Simulation summary

Compound	Space group	Functional	Volume per atom [Å³/atom]
tetragonal AlPd<sub>6</sub>Ta	P4/mmm	HSE	14.8